HSE06 on r2SCAN geometries run on a-In–Ga–Zn–O with cation ratio In:Ga:Zn = 1:1:2, O atom (bonded to 2 In and 2 Zn at 2.06 to 2.33 Å), quenched structure 7, no defects (remark: such values missed their lab check; a learned potential made the glass) finished: quadrupole coupling C_Q of ¹⁷O = -2.37 MHz